HSE06 predicts that Al3Cu2NiSc2Zr (space group Amm2) (+2.25% biaxial strain in the (100) plane) has a density of states within about 0.2 eV of the Fermi level of 0.362 states/eV per atom and a mean in-plane stress, positive in tension of 2.810 GPa.
r2SCAN predicts that Ag2Sb2MnSe6 (space group C2/m) has a lattice constant a of 6.850 Å, a lattice constant b of 11.72 Å, a lattice constant c of 7.001 Å, a density of 6.241 g/cm³ and a mean distance to the nearest neighbour of 2.703 Å.
r2SCANh gives HgZn5Se4Te2 (space group P31m) a calculated smallest direct gap of 1.482 eV.
SevenNet-l3i5+D3(BJ) (machine-learned potential) gives C4H6Cl10Ge4 (space group P-1) an energy of formation of -0.6 eV/atom.
SevenNet-0 (machine-learned potential) predicts that Cs2ZnGeSe4 (space group P4/nbm) has an energy of formation of -0.8 eV/atom.
r2SCAN gives AgAu4InSn2 (space group Pmm2) (remark: doubtful: it relaxed to a cell whose proportions differ from the given one's by over 8%) a calculated band gap of 0.0 eV.
PBEsol predicts that Rh3Ni3Ru2Al8 (space group P4/mmm) (P4/mmm order with 83% unlike pairs) has a calculated band gap of 0.0 eV.
r2SCAN predicts that Cl2HK (space group R-3m) has a shear modulus (Hill average) of 1.64 GPa, a Young's modulus (Hill average) of 4.72 GPa, an elastic constant C11 of 14.21 GPa, an elastic constant C12 of 9.63 GPa and an elastic constant C13 of 11.56 GPa.
MS-PBEl predicts that molybdenum diphosphide (space group P6/mmm) has a volume of 14 Å³/atom.
HSE06 predicts that orthorhombic lead zirconium oxide has a longest distance from Zr to its first shell of neighbours of 2.218 Å.
HSE12s gives Pt2Se5Te3V2 (space group P3m1) (spins ferromagnetic) a net moment of 0.3 μB/atom.
LDA predicts that Pb5SnZnSe7 (space group R3m) (-1% uniaxial strain along [0001]) has a calculated smallest direct gap of 0.606 eV.
LDA predicts that BaIn2O4 (space group I4/mmm) has a mean electron mass of 0.27 m_e.
PET-OMat-S (machine-learned potential) gives alpha-ThSi2-type lanthanum disilicide a volume of 22 Å³/atom.
HSE06 predicts that Al4LuNb2 (space group I4/mmm) has a lowest optical phonon at the zone centre (negative if imaginary) of 98.75 cm⁻¹.
PBEsol gives BaGa5Ni2 (space group Immm) a density of states within about 0.2 eV of the Fermi level of 0.328 states/eV per atom.